LiLa2TaO6 (space group R-3, #148); mBEEF (remark: doubtful: it includes the strain energy of another functional's geometry); formation energy -3.38 eV per atom